First-principles data

CaCuSi3 (I4mm) | DFT-PBEsol | N(E) within ~0.2 eV of E_F: 0.200 states/eV per atom | direction-averaged Drude plasma frequency: 5.687 eV | unscreened plasma energy in the basal plane: 6.685 eV | c-axis unscreened plasma energy: 2.766 eV | ⟨ρλ⟩ (orientational average): 16.90 10⁻¹⁶ Ω m² | in-plane ρλ product: 12.73 10⁻¹⁶ Ω m²
Ta4WMoAg2 (Amm2, orthorhombic), using the Ta4WMoRu2 cell parameters | DFT-HSE06 | N(E) within ~0.2 eV of E_F: 0.598 states/eV per atom
Pb2GeSi7 (R3m, rhombohedral), using the Sn2GeSi7 cell parameters | PBEsol+SOC | N(E) within ~0.2 eV of E_F: 0.126 states/eV per atom
Co2NiAl (P4/mmm, tetragonal), -3% [110] uniaxial strain, lateral dimensions fixed | HSE03 | N(E) within ~0.2 eV of E_F: 0.307 states/eV per atom | spin polarisation near the Fermi level: -2.16 % | maximum site-projected spin moment: 1.979 Bohr magnetons | E_strain: 13.79 meV per atom | uniaxial stress (tension positive): -13.07 GPa
Ga3AlAsBi3 (Pmm2, orthorhombic), using the Ga3AlAsSb3 cell parameters | vdW-DF3-opt2 | N(E) within ~0.2 eV of E_F: 0.044 states/eV per atom
Hf3Ru2Au (P4/mmm, tetragonal), using the Hf3Ru2Cu cell parameters | WC | N(E) within ~0.2 eV of E_F: 0.481 states/eV per atom
W3RhAl4 (Cmmm) | DFT-HSE06 | N(E) within ~0.2 eV of E_F: 0.385 states/eV per atom
CaIrSn (P4/nmm, tetragonal), under 6 GPa | r²SCAN+SOC | N(E) within ~0.2 eV of E_F: 0.454 states/eV per atom
Pt2CuSi (P4/mmm) | DFT-r2SCAN | N(E) within ~0.2 eV of E_F: 0.319 states/eV per atom | average v_F: 6.789 10⁵ m/s | direction-averaged Drude plasma frequency: 6.250 eV | unscreened plasma energy in the basal plane: 5.902 eV | c-axis unscreened plasma energy: 6.892 eV | ⟨ρλ⟩ (orientational average): 11.20 10⁻¹⁶ Ω m²
TiMoSi3C5 (P3m1, trigonal), under biaxial strain of +2% in the (0001) plane, other dimensions fixed | MS2 | N(E) within ~0.2 eV of E_F: 0.307 states/eV per atom
TiNiCuAl (F-43m, cubic), under 12 GPa | DFT-PBEsol | N(E) within ~0.2 eV of E_F: 0.476 states/eV per atom | average v_F: 3.228 10⁵ m/s
Mn3Ni (Pm-3m, cubic) | DFT-r2SCAN (remark: doubtful) | N(E) within ~0.2 eV of E_F: 1.225 states/eV per atom | average v_F: 2.917 10⁵ m/s | Hill shear modulus: 151.8 GPa | VRH Young's modulus: 388.4 GPa | elastic tensor component C11: 415.4 GPa | elastic tensor component C12: 233.1 GPa